Simulation summary

r²SCAN with HSE06 band edges run on Pr2MoB2O9 (space group P-1), Si on B's site, site 2i at 0.24 0.75 0.84 (remark: 4f levels left out) finished: (0/1+) level relative to the valence band maximum = 3.41 eV, (0/1+) level's depth below the conduction band minimum = 1.33 eV
DFT-HSE06 run on SiS2-type beryllium diiodide, Se-on-I substitution finished: (0/1+) level relative to the valence band maximum = 0.59 eV, (0/1+) level's depth below the conduction band minimum = 4.19 eV, (1-/0) level relative to the valence band maximum = 1.75 eV, (1-/0) level's depth below the conduction band minimum = 3.03 eV
r²SCAN+rVV10 with HSE06 band edges run on Ba2CaBi2 (space group Cmc21), La on Ba's site, site 4a at 0 0.04 0 finished: (0/1+) level relative to the valence band maximum = 1.34 eV, (0/1+) level's depth below the conduction band minimum = 0.02 eV
r²SCAN+rVV10 with HSE06 band edges run on ScAgBaSe3 (space group P2_1/m), Sr-on-Ag substitution finished: (0/1+) level relative to the valence band maximum = 1.39 eV, (0/1+) level's depth below the conduction band minimum = 0.03 eV
r²SCAN with HSE06 band edges run on Ga6Ba2O11 (space group Pnnm), Ba vacancy, on the 4g position, fractional coordinates 0.03, 0.15, 0 (remark: further charges may be stable) finished: (2-/1-) level relative to the valence band maximum = 1.31 eV, (2-/1-) level's depth below the conduction band minimum = 3.23 eV
DFT-HSE06 run on cubic double perovskite TaScBa2O6, O vacancy (remark: further charges may be stable) finished: (1+/2+) level relative to the valence band maximum = 3.27 eV, (1+/2+) level's depth below the conduction band minimum = 1.38 eV, (0/1+) level relative to the valence band maximum = 4.16 eV, (0/1+) level's depth below the conduction band minimum = 0.50 eV
r²SCAN with HSE06 band edges run on Sr7GeN6 (space group Pbcn), O-on-N substitution, 8d: 0.17, 0.09, 1.0 finished: (0/1+) level relative to the valence band maximum = 2.14 eV, (0/1+) level's depth below the conduction band minimum = 0.01 eV
r²SCAN with HSE06 band edges run on MgCa3O4 (space group Cmmm), interstitial O (remark: further charges may be stable) finished: (0/1+) level relative to the valence band maximum = 0.17 eV, (0/1+) level's depth below the conduction band minimum = 5.44 eV, (2-/0) level relative to the valence band maximum = 3.40 eV, (2-/0) level's depth below the conduction band minimum = 2.22 eV
r²SCAN+rVV10 with HSE06 band edges run on ThNI (thorium nitride iodide) (space group P4/nmm), I vacancy (remark: further charges may be stable) finished: (0/1+) level relative to the valence band maximum = 2.73 eV, (0/1+) level's depth below the conduction band minimum = 0.99 eV, (1-/0) level relative to the valence band maximum = 3.44 eV, (1-/0) level's depth below the conduction band minimum = 0.28 eV
DFT-HSE06 run on Zr3Ba4O10 (space group I4/mmm), Cl-on-O substitution, Wyckoff 4e, x = 0, y = 0, z = 0.21 (remark: further charges may be stable) finished: (0/1+) level relative to the valence band maximum = 4.69 eV, (0/1+) level's depth below the conduction band minimum = 0.00 eV
DD-RSH-CAM run on AlScCO (space group P6_3mc), Si-on-Al substitution finished: (0/1+) level relative to the valence band maximum = 2.47 eV, (0/1+) level's depth below the conduction band minimum = 0.02 eV
DD-RSH-CAM run on Ag3Cu3P2S8 (space group P1), interstitial S finished: (0/1+) level relative to the valence band maximum = 0.73 eV, (0/1+) level's depth below the conduction band minimum = 2.05 eV, (1-/0) level relative to the valence band maximum = 2.46 eV, (1-/0) level's depth below the conduction band minimum = 0.32 eV, (2-/1-) level relative to the valence band maximum = 2.46 eV, (2-/1-) level's depth below the conduction band minimum = 0.32 eV
DFT-r2SCAN run on β-gallia (space group C2/m), defect pair of a Be-on-Ga substitution and a Ca-on-Ga substitution finished: (1-/0) level relative to the valence band maximum = 0.46 eV, (2-/1-) level relative to the valence band maximum = 1.06 eV
DFT-HSE06 run on ordered In0.5Al0.5N (space group I-42d), Al vacancy finished: (2+/3+) level relative to the valence band maximum = 0.86 eV, (2+/3+) level's depth below the conduction band minimum = 1.68 eV, (1+/2+) level relative to the valence band maximum = 1.38 eV, (1+/2+) level's depth below the conduction band minimum = 1.15 eV, (0/1+) level relative to the valence band maximum = 1.81 eV, (0/1+) level's depth below the conduction band minimum = 0.73 eV
r²SCAN+rVV10 with HSE06 band edges run on CdS (cadmium(II) sulfide) (space group P6_3mc), S vacancy, crystallographic site 2a located at 0, 0, 0.19 finished: (0/2+) level relative to the valence band maximum = 1.07 eV, (0/2+) level's depth below the conduction band minimum = 1.12 eV
DFT-HSE06 run on m-hafnium dioxide, defect pair of a Ca-on-Hf substitution and a Lu-on-Hf substitution (remark: the host may rearrange around Ca_Hf–Lu_Hf(+1); the host may rearrange around Ca_Hf–Lu_Hf(0)) finished: (0/1+) level relative to the valence band maximum = 0.32 eV, (0/1+) level's depth below the conduction band minimum = 5.37 eV
DFT-r2SCAN run on α-quartz silicon(IV) oxide, defect pair of a Hf-on-Si substitution and interstitial O finished: (1-/0) level relative to the valence band maximum = 2.54 eV, (2-/1-) level relative to the valence band maximum = 3.58 eV
r²SCAN+rVV10 with HSE06 band edges run on C10H8Cl4O6Pb (space group C2/c), H vacancy, 8f site at (0.23, 0.42, 0.75) finished: (0/1+) level relative to the valence band maximum = 2.58 eV, (0/1+) level's depth below the conduction band minimum = 2.09 eV, (1-/0) level relative to the valence band maximum = 3.52 eV, (1-/0) level's depth below the conduction band minimum = 1.15 eV
DFT-HSE06 run on ordered Mg0.5Zn0.5Se (space group P-4m2), Se antisite on the Zn site (remark: further charges may be stable) finished: (1+/2+) level relative to the valence band maximum = 0.41 eV, (1+/2+) level's depth below the conduction band minimum = 2.53 eV, (0/1+) level relative to the valence band maximum = 0.76 eV, (0/1+) level's depth below the conduction band minimum = 2.18 eV, (2-/0) level relative to the valence band maximum = 1.97 eV, (2-/0) level's depth below the conduction band minimum = 0.97 eV
DFT-HSE06 run on Bi2Te3 (dibismuth tritelluride) (space group C2/m), Pb-on-Bi substitution, lattice site 4i, frac. coords [0.23, 0, 0.69] finished: (1-/1+) level relative to the valence band maximum = 0.36 eV, (1-/1+) level's depth below the conduction band minimum = 0.18 eV
DD-RSH-CAM run on 6H-ZnS (space group P63mc), F on S's site, site 2b at 1/3 2/3 0.29 finished: (1-/1+) level relative to the valence band maximum = 3.13 eV, (1-/1+) level's depth below the conduction band minimum = 0.98 eV
r²SCAN with HSE06 band edges run on 3R-copper scandium oxide, O vacancy (remark: further charges may be stable) finished: (1+/2+) level relative to the valence band maximum = 0.74 eV, (1+/2+) level's depth below the conduction band minimum = 2.86 eV, (0/1+) level relative to the valence band maximum = 1.18 eV, (0/1+) level's depth below the conduction band minimum = 2.41 eV, (2-/0) level relative to the valence band maximum = 2.99 eV, (2-/0) level's depth below the conduction band minimum = 0.61 eV
DFT-HSE06 run on Bi2SrO4 (space group C2/m), Cl-on-O substitution, lattice site 4i, frac. coords [0.21, 0, 0.85] (remark: further charges may be stable) finished: (1-/1+) level relative to the valence band maximum = 3.09 eV, (1-/1+) level's depth below the conduction band minimum = 0.69 eV
DFT-HSE06 run on InZn3AgS5 (space group P1), Sr-on-Ag substitution, crystallographic site 1a located at 0.5, 0.52, 0.6 (remark: further charges may be stable) finished: (0/1+) level relative to the valence band maximum = 2.37 eV, (0/1+) level's depth below the conduction band minimum = 0.03 eV